Simulation summary

Crystal	Symmetry	Method	Mean intraband plasma frequency [eV]
Cu3S8	R-3	r²SCAN, from the Fermi surface	4.16
ε-titanium(II) hydride	No. 139	r²SCAN, from the Fermi surface	3.28
NbZr2Sb	No. 121	r²SCAN, from the Fermi surface	2.02
U2Os3Ga	P63/mmc	r²SCAN, from the Fermi surface	2.79
IrBa	No. 194	PBEsol, from the Fermi surface	4.97
RuScGe	No. 189	r²SCAN, from the Fermi surface	2.87
ReZr10Sb5	No. 97	r²SCAN, from the Fermi surface	2.14
Cd2Au4Ca	No. 139	r²SCAN+rVV10, from the Fermi surface	5.40
MoH	No. 194	r²SCAN, from the Fermi surface	5.02
Hf2AsS2	No. 166	r²SCAN, from the Fermi surface	3.54
Cd9Au2Ti2	No. 139	r²SCAN+rVV10, from the Fermi surface	5.96
Cu4KAs2	No. 166	PBEsol, from the Fermi surface	4.06
D0a Pt3Nb	-	r²SCAN, from the Fermi surface	3.74
Cu5LaPO	No. 129	r²SCAN+rVV10, from the Fermi surface	3.71
In5Th3	No. 63	r²SCAN, from the Fermi surface	2.50
selenospinel Rh2CuSe4	-	r²SCAN, from the Fermi surface	1.86
Ru2Y5	No. 15	r²SCAN+rVV10, from the Fermi surface	1.80
Ru3Sc4Cl2	No. 139	r²SCAN+rVV10, from the Fermi surface	3.05
SrHf3S6	C2/m	r²SCAN, from the Fermi surface	3.53
SnNi3	No. 194	r²SCAN, from the Fermi surface	4.10
InIrLu	No. 189	r²SCAN+rVV10, from the Fermi surface	3.29
manganese gallium nitride (Mn3GaN)	No. 221	r²SCAN, from the Fermi surface	4.47
NaMg2GeN2	P21/m	r²SCAN+rVV10, from the Fermi surface	2.96
La4PaCoRu	Cc	r²SCAN, from the Fermi surface	1.81
ZrNbRh6	P63/mmc	r²SCAN, from the Fermi surface	4.76
GaRh2Fe3	No. 164	PBE, from the Fermi surface	3.97
NbCoP	Pnma	PBEsol, from the Fermi surface	2.59
IrLaB	No. 64	r²SCAN, from the Fermi surface	2.58
In3Sr	No. 221	r²SCAN, from the Fermi surface	6.90
NbZr2Si	No. 82	r²SCAN, from the Fermi surface	1.28
MgScH4	No. 166	r²SCAN, from the Fermi surface	3.86
Ta2PtSe6	No. 12	r²SCAN+D4, from the Fermi surface	2.04